First-principles data

Al1 Ga1 Pt2 Zr2 [P-6m2] was studied in DFT-LDA, where its density of states within about 0.2 eV of the Fermi level equals 0.599 states/eV per atom. When unstrained Fe3Al (Fm-3m) is measured, the ordered moment is 1.46 μB (for Fe, Fe II site, average). Fe3Al [Fm-3m] (-1% biaxial strain in the (001) plane) was studied in TASK, where its density of states within about 0.2 eV of the Fermi level equals 0.732 states/eV per atom, its mean Fermi velocity equals 3.631 10⁵ m/s, its spin polarisation near the Fermi level equals -61.56 % and its largest spin moment on one atom equals 2.761 μB. Nb3Si5As [C2] (on the lattice of Nb3Ge5As) was studied in HSE06 hybrid DFT, where its density of states within about 0.2 eV of the Fermi level equals 0.225 states/eV per atom. Ba2 In1 Ni2 [R-3m] was studied in GGA-PBEsol, where its density of states within about 0.2 eV of the Fermi level equals 0.967 states/eV per atom, its elastic constant C11 equals 64.11 GPa, its elastic constant C12 equals 32.13 GPa, its elastic constant C13 equals 3.56 GPa, its elastic constant C33 equals 21.58 GPa and its elastic constant C44 equals -5.15 GPa. C1 Ge1 Si2 [Fmm2] (uniaxial [001] strain of -2.4%) was studied in r²SCAN+D3(BJ), where its density of states within about 0.2 eV of the Fermi level equals 0.029 states/eV per atom. B1 In2 La1 Rh2 [P4/mmm] (fixed LaCo₂In₂B cell) was studied in r2SCAN meta-GGA, where its density of states within about 0.2 eV of the Fermi level equals 0.739 states/eV per atom. Within PBEsol+SOC, Cd1 In1 La2 [P4/mmm] is found to have a density of states within about 0.2 eV of the Fermi level of 1.188 states/eV per atom and a mean Fermi velocity of 2.380 10⁵ m/s. Ag1 In1 Se2 [P3m1] was studied in r2SCAN meta-GGA, where its density of states within about 0.2 eV of the Fermi level equals 0.164 states/eV per atom. Within r2SCAN meta-GGA, Zn2C [P63/mmc] is found to have a density of states within about 0.2 eV of the Fermi level of 0.327 states/eV per atom. Cd1 Ge2 Pd1 Y1 [I-4m2] was studied in GGA-PBEsol, where its density of states within about 0.2 eV of the Fermi level equals 0.223 states/eV per atom, its shear modulus (Hill average) equals 43.98 GPa, its Young's modulus (Hill average) equals 115.5 GPa, its elastic constant C11 equals 150.4 GPa, its elastic constant C12 equals 72.11 GPa and its elastic constant C13 equals 79.00 GPa. Ta2CO [P3m1] was studied in HSE03, where its density of states within about 0.2 eV of the Fermi level equals 0.120 states/eV per atom. Within r²SCAN+SOC, Ba1 Cu2 Ga2 Sr1 [P-3m1] (fixed BaSrPd₂Ga₂ cell) is found to have a density of states within about 0.2 eV of the Fermi level of 0.919 states/eV per atom. Within DFT-LDA, Ru1 Ta2 Zr2 [I4/mmm] is found to have a density of states within about 0.2 eV of the Fermi level of 1.021 states/eV per atom. Within r²SCAN+rVV10, Ga2 La1 Ti2 [I4/mmm] (fixed LaSc₂Ga₂ cell) is found to have a density of states within about 0.2 eV of the Fermi level of 0.883 states/eV per atom, a spin polarisation near the Fermi level of 11.73 % and a largest spin moment on one atom of 1.008 μB. Ca2 Ni3 Pt1 [R-3m] was studied in DFT-LDA, where its density of states within about 0.2 eV of the Fermi level equals 0.828 states/eV per atom. Within HSE06 hybrid DFT, RhMn [R-3m] (remark: not the ground state; doubtful) is found to have a density of states within about 0.2 eV of the Fermi level of 0.779 states/eV per atom and a mean Fermi velocity of 4.875 10⁵ m/s. Al1 La1 Ni1 [P-62m] was studied in DFT-LDA, where its density of states within about 0.2 eV of the Fermi level equals 0.756 states/eV per atom. Within DFT-LDA, Au1 Bi2 Ni1 [P-3m1] (fixed NiAuSn₂ cell) is found to have a density of states within about 0.2 eV of the Fermi level of 0.415 states/eV per atom. Bi2 La3 S1 [Immm] was studied in HSE06 hybrid DFT, where its density of states within about 0.2 eV of the Fermi level equals 0.302 states/eV per atom. Within optB86b-vdW, Pd2 Si1 [P4/nmm] is found to have a density of states within about 0.2 eV of the Fermi level of 0.145 states/eV per atom and an energy relative to the P-62m structure of 69.19 meV/atom. Within GGA-PBEsol, Zr2Cd3 [P4/nmm] (on the lattice of Zr2Au3) is found to have a density of states within about 0.2 eV of the Fermi level of 1.052 states/eV per atom. Ag2 Te1 Y2 [P-6m2] (fixed Y₂Cu₂Te cell) was studied in DFT-LDA, where its density of states within about 0.2 eV of the Fermi level equals 0.537 states/eV per atom. Within optB88-vdW, Au1 V1 [P2₁/m] is found to have a density of states within about 0.2 eV of the Fermi level of 0.958 states/eV per atom and a mean Fermi velocity of 3.158 10⁵ m/s. Within optB88-vdW, Mg1 Pd1 Pt1 Si1 [Pmmm] (fixed MgPtPdGe cell) is found to have a density of states within about 0.2 eV of the Fermi level of 0.465 states/eV per atom and a mean Fermi velocity of 6.187 10⁵ m/s. Within PBEsol+SOC, Cr1 Ir1 Ni1 Pt1 [Pmmm] is found to have a density of states within about 0.2 eV of the Fermi level of 1.334 states/eV per atom, a largest spin moment on one atom of 2.184 μB and a largest orbital moment on one atom, in size of 0.088 μB. Within TM, Au4 Nb1 [I4/m] (uniaxial [001] strain of -0.8%) is found to have a density of states within about 0.2 eV of the Fermi level of 0.964 states/eV per atom, an energy relative to the unstrained cell of 0.306 meV/atom and a uniaxial stress, positive in tension of -0.517 GPa. C40 VSi₂ [P6₂22] (applied [11-20]–[1-100] shear of +2.25%) was studied in DFT-LDA, where its density of states within about 0.2 eV of the Fermi level equals 0.584 states/eV per atom, its energy relative to the unstrained cell equals 3.284 meV/atom and its shear stress equals 3.816 GPa. TiPtNiZn [I-4m2] (-0.75% uniaxial strain along [100]) was studied in WC (remark: doubtful: the average over energy may be far from the value at the Fermi level itself, and can even change the other way), where its density of states within about 0.2 eV of the Fermi level equals 0.624 states/eV per atom. As2 Pb1 Zn1 [I-42d] (under 2 GPa pressure) was studied in r²SCAN+rVV10, where its density of states within about 0.2 eV of the Fermi level equals 0.023 states/eV per atom. Within r2SCAN meta-GGA, C2 Ga1 S1 Ti4 [P-6m2] is found to have a density of states within about 0.2 eV of the Fermi level of 0.275 states/eV per atom. Within vdW-DF-cx, Ga5N2Sb3 [R3m] is found to have a density of states within about 0.2 eV of the Fermi level of 0.170 states/eV per atom. N2 Ta3 [R-3c] was studied in rSCAN, where its density of states within about 0.2 eV of the Fermi level equals 0.431 states/eV per atom.